r2SCAN+rVV10 gives trigonal CaCd₂P₂ (space group P3̄m1) a D_calc of 4.91 g/cm^3, a ΔE vs. competing phases of -111 meV/atom and a cohesive energy of the solid of 3.11 eV per atom. As measured, it has a density of 4.87 g/cm³ (CaAl2Si2 type, X-ray density, X-ray diffraction).
r2SCAN meta-GGA gives orthorhombic Ho₅Tl₃ (space group Cmmm) a D_calc of 10.64 g/cm^3, a ΔE vs. competing phases of 110 meV/atom and an electronic density of states at the Fermi level N(EF) of 0.70 per eV per atom.
r2SCAN meta-GGA predicts that SrTc2As2 (space group I4/mmm) has a D_calc of 6.98 g/cm^3, a cohesive energy of the solid of 4.59 eV per atom and an electronic density of states at the Fermi level N(EF) of 0.56 per eV per atom.
DFT (PBE) predicts that orthorhombic MgTe₂ (space group Pnnm) has a D_calc of 4.99 g/cm^3, a ΔE vs. competing phases of 44 meV/atom and a cohesive energy of the solid of 2.65 eV per atom.
r2SCAN+rVV10 predicts that triclinic Mo(OH)₃ (space group P1) has a D_calc of 4.39 g/cm^3, a ΔE vs. competing phases of 59 meV/atom and a cohesive energy of the solid of 4.40 eV per atom.
r2SCAN meta-GGA predicts that Li4Sr3Mn2N6 (space group C2/m) has a D_calc of 4.32 g/cm^3, a ΔE vs. competing phases of 46 meV/atom and a cohesive energy of the solid of 3.88 eV per atom.
r2SCAN meta-GGA predicts that orthorhombic Ti₃SnB₄ (space group Pmmm) has a D_calc of 5.45 g/cm^3, a ΔE vs. competing phases of 186 meV/atom, a cohesive energy of the solid of 6.00 eV per atom and an electronic density of states at the Fermi level N(EF) of 0.30 per eV per atom.
r2SCAN meta-GGA gives hexagonal LuAgPb (space group P6̄2m) a D_calc of 11.50 g/cm^3, a ΔE vs. competing phases of 20 meV/atom, a cohesive energy of the solid of 3.70 eV per atom and an electronic density of states at the Fermi level N(EF) of 0.12 per eV per atom.
r2SCAN meta-GGA gives tetragonal BaZn₂Ge₂ (space group I4/mmm) a D_calc of 6.35 g/cm^3, a ΔE vs. competing phases of -32 meV/atom, a cohesive energy of the solid of 2.99 eV per atom and an electronic density of states at the Fermi level N(EF) of 0.16 per eV per atom.
r2SCAN+rVV10 predicts that orthorhombic Rb₂MnTe₂ (space group Ibam) has a D_calc of 4.12 g/cm^3, a ΔE vs. competing phases of -34 meV/atom and a cohesive energy of the solid of 3.11 eV per atom.
r2SCAN+rVV10 predicts that monoclinic K₃GaO₃ (space group C2/m) has a D_calc of 3.21 g/cm^3, a ΔE vs. competing phases of -34 meV/atom and a cohesive energy of the solid of 3.87 eV per atom.
r2SCAN+rVV10 predicts that rhombohedral LiZr₃Te₆ (space group R3̄) has a D_calc of 6.04 g/cm^3, a ΔE vs. competing phases of -2 meV/atom, a cohesive energy of the solid of 4.56 eV per atom and an electronic density of states at the Fermi level N(EF) of 0.36 per eV per atom.
DFT (PBE) gives rhombohedral Y₂Cu₃Be₁₄ (space group R3m) a D_calc of 4.00 g/cm^3, a cohesive energy of the solid of 3.90 eV per atom and an electronic density of states at the Fermi level N(EF) of 0.32 per eV per atom.
r2SCAN meta-GGA gives monoclinic MnBr₃ (space group C2/m) a D_calc of 4.16 g/cm^3, a ΔE vs. competing phases of -27 meV/atom and a cohesive energy of the solid of 2.76 eV per atom.
r2SCAN+U gives MnAs2O6 (space group P42/mnm) a D_calc of 5.59 g/cm^3, a ΔE vs. competing phases of 189 meV/atom and an electronic density of states at the Fermi level N(EF) of 0.15 per eV per atom.
r2SCAN meta-GGA predicts that monoclinic RbFeO(SO₄) (space group P2₁) has a D_calc of 3.06 g/cm^3, a ΔE vs. competing phases of 39 meV/atom and a cohesive energy of the solid of 4.58 eV per atom.